DFT results

At the GGA-PBEsol level, W2TaB4 [Immm, orthorhombic] shows an electronic density of states near the Fermi level (within about 0.2 eV) of 0.305 states/eV per atom, a Hill-averaged shear modulus GH of 217.9 GPa, a modulus of elasticity (Hill average) of 540.0 GPa, a Poisson's ratio from the Hill-averaged bulk and shear moduli of 0.239, a polycrystalline longitudinal sound velocity of 6.633 km/s and a polycrystalline transverse sound velocity of 3.884 km/s.
According to r2SCAN meta-GGA, a (101) slab of Al3Nb5 (about 11 Å thick, with Ta for the outermost Nb) has an electronic density of states near the Fermi level (within about 0.2 eV) of 0.825 states/eV per atom.
At the GGA-PBEsol level, Sn2Au2Sb [Cmc2_1, orthorhombic] shows an electronic density of states near the Fermi level (within about 0.2 eV) of 0.412 states/eV per atom, a Hill-averaged shear modulus GH of 11.79 GPa, a modulus of elasticity (Hill average) of 32.90 GPa, a Poisson's ratio from the Hill-averaged bulk and shear moduli of 0.396, a polycrystalline longitudinal sound velocity of 2.679 km/s and a polycrystalline transverse sound velocity of 1.113 km/s.
According to v2-sregTM, a (010)-oriented Sc2SbBi surface [Pbcm, orthorhombic] (7.2 Å film) has an electronic density of states near the Fermi level (within about 0.2 eV) of 0.155 states/eV per atom.
According to DFT-LDA, a (100)-oriented CoLaPO surface [P4/nmm, tetragonal] (7.8 Å film) has an electronic density of states near the Fermi level (within about 0.2 eV) of 0.371 states/eV per atom and a largest local spin magnetic moment μ_spin of 0.000 μ_B.
At the r2SCAN+D3(BJ)-ATM level, Al2Zn4Sc3 [C2/m, monoclinic] shows an electronic density of states near the Fermi level (within about 0.2 eV) of 0.617 states/eV per atom.
At the HSE06 hybrid DFT level, a (10-10) film of Sc3RhNi2Sn3 (about 13 Å thick (on the ordered crystal's own axes), with Hf for the outermost Sc) shows an electronic density of states near the Fermi level (within about 0.2 eV) of 0.480 states/eV per atom.
At the DFT-LDA level, a (110)-oriented rutile VO2 surface [P4_2/mnm, tetragonal] (12.8 Å film) shows an electronic density of states near the Fermi level (within about 0.2 eV) of 0.393 states/eV per atom, a spin polarization near the Fermi level of 83.89 % and a largest local spin magnetic moment μ_spin of 1.340 μ_B.